compound & space group & system & theory & remark & result \\
\hline
cubic NiF$_{3}$ & Pm$\bar{3}$m & - & SOGGA & doubtful & net magnetic moment μ 0.12 μB/atom \\
orthorhombic InNi$_{2}$ & Pnma & +1% uniaxial strain along [001] & GGA-PBEsol & - & DOS near E$_{F}$ (about ±0.4 eV) 0.778 states/eV per atom; strain energy per atom 0.634 meV atom⁻¹; uniaxial stress (+ tensile, − compressive) 1.517 GPa \\
monoclinic MnCuNaSe$_{2}$ & Cm & -0.8% biaxial strain in the (001) plane & GGA-PBEsol & - & net magnetic moment μ 0.00 μB/atom \\
tetragonal ordered Nb$_{0.375}$Ta$_{0.625}$ & P4/mmm & on the lattice of V3Ta5 & r²SCAN & - & nearest-neighbor distance averaged over all atoms 2.762 angstrom; avg. NN distance at the Nb site (8 neighbors) 2.764 angstrom \\
tetragonal Al$_{5}$NiRh$_{4}$ & P4/mmm & - & GGA-PBEsol & - & atomic volume 12.9 Å3/atom \\
InSH & Pm & +1% uniaxial strain along [001] & r2SCAN+D3(BJ) & - & computed minimum vertical band gap 2.106 eV \\
triclinic IrLi$_{2}$Br$_{2}$Cl$_{4}$ & P$\bar{1}$ & -1% biaxial strain in the (001) plane & LDA & - & DOS near E$_{F}$ (about ±0.2 eV) 0.743 states/eV per atom \\
monoclinic AgAuS$_{4}$ & P2/c & +3% biaxial strain in the (001) plane & r²SCAN & - & computed minimum vertical band gap 0.986 eV \\
monoclinic BiAs$_{7}$S$_{12}$ & Pm & on the lattice of BiAs7Se12 & r2SCAN+D3(BJ) & - & nearest-neighbor distance averaged over all atoms 2.318 angstrom; average first-shell bond length around the S site 2.499 angstrom \\
monoclinic AlCuNi$_{2}$ & P2/m & - & r²SCAN & doubtful & mean Fermi speed 3.322 10⁵ m/s \\
trigonal Na$_{2}$TeF$_{6}$ & P$\bar{3}$1c & - & GGA-PBEsol & - & formation energy from the elements -2.42 eV atom⁻¹ \\
orthorhombic AuCuAg$_{12}$ & Cmmm & +1% uniaxial strain along [100] & SevenNet-l3i5 (machine-learned potential) & - & atomic volume 17.7 Å3/atom \\
CdHg3Zn4Te8 & P3m1 & - & SevenNet-0 (machine-learned potential) & - & modulus of rigidity (Hill average) 10.16 GPa; Hill-averaged Young's modulus 27.84 GPa; elastic constant C$_{11}$ 46.49 GPa; elastic constant C$_{12}$ 29.41 GPa; elastic constant C$_{13}$ 27.22 GPa; elastic constant C$_{33}$ 63.08 GPa \\
hexagonal Sn$_{2}$In$_{3}$AlMn$_{6}$Zr & P$\bar{6}$m2 & spins alternating (0001) planes & MS-PBEl & - & net magnetic moment μ 0.00 μB/atom \\
orthorhombic HgZn$_{3}$S$_{3}$Se & Amm2 & - & r²SCAN & - & harmonic mean of the directional hole effective masses 0.319 m₀ \\
tetragonal CuCaAsF & P4/nmm & +0.5% uniaxial strain along [100] & PET-OMat-S (machine-learned potential) & - & atomic volume 16.7 Å3/atom \\
CdCuO2 & I-42d & - & WC & - & net magnetic moment μ 0.23 μB/atom \\
CuAg2PCl6 & R3 & - & HSE06+D3 & - & computed minimum vertical band gap 3.026 eV \\
monoclinic Sn$_{3}$TaS$_{3}$Se$_{5}$ & Pm & - & r2SCAN+rVV10 & doubtful: the average over energy may be far from the value at the Fermi level itself, and can even change the other way & DOS near E$_{F}$ (about ±0.4 eV) 0.182 states/eV per atom \\
tetragonal Li$_{2}$MnSiTe$_{4}$ & I$\bar{4}$2m & - & GGA-PBEsol & - & atomic volume 28.8 Å3/atom \\
monoclinic SnAg$_{2}$SbBi$_{2}$ & Cm & - & PET-MAD-S 1.6 (machine-learned potential) & doubtful: it relaxed to a cell whose proportions differ from the given one's by over 8% & formation energy from the elements 0.15 eV atom⁻¹ \\
monoclinic Bi$_{4}$Sc$_{2}$Ba$_{3}$ & C2/m & - & evGW0@r2SCAN & doubtful: the step to a band edge, which was taken from another method's bands, may not hold here & computed energy gap 1.08 eV \\
trigonal PtFe$_{2}$V$_{3}$ & P3m1 & on the lattice of Mn3Fe2Pt & SCAN & - & DOS near E$_{F}$ (about ±0.2 eV) 1.203 states/eV per atom \\
pseudobrookite-type TiAl$_{2}$O$_{5}$ & - & -1% uniaxial strain along [001] & GGA-PBEsol & - & atomic volume 10.1 Å3/atom \\